Compound; Symmetry; System; Method; Computed energy gap [eV]; experiment
ZnAlON; Pmc21; start: r²SCAN; GW (G0W0 from r2SCAN); 4.08; -
InGaTe3; Cc; -; DD-RSH-CAM with spin-orbit coupling; 1.33; -
Al2GeS; I-42d; -; hybrid DFT (HSE06); 1.77; -
CuKO₂; Cmcm; -; DD-r2SCANH with spin-orbit coupling; 4.27; -
MnNb₈O₂₈Sn₇; C2; -; r2SCANh; 2.87; -
CsSbSe2; P21/c; -; an optimally tuned hybrid with spin-orbit coupling; 2.26; -
Cu₂MgSe₃SiTe; Cm; -; hybrid DFT (HSE06); 1.82; -
O₂Rb₂; Immm; -; hybrid DFT (HSE06); 3.40; -
Mg2CdO3; P-3m1; -; r2SCAN+rVV10; 2.74; -
GeLi₂O₄Zn; Pc; -; evGW0; 6.58; -
MgSe₄Zn₃; I-42m; -; QSGW; 3.73; -
PbS₂Sn; P2₁/m; -; hybrid DFT (HSE06); 1.21; PbS2Sn (Pnma): optical gap = 1.05 eV
Cd₇Cu₁₆PbS₈Se₂₄Si₈; Cm; -; r2SCANh; 1.68; -
BiInO₂; R-3m; -; hybrid DFT (HSE06); 0.00; -
Ag₇Cr₈Hf₈S₃₂Zn; Fmm2; -; DFT (r2SCAN); 0.00; -
ScInS3; I41/amd; -; DD-r2SCANH with spin-orbit coupling; 2.80; -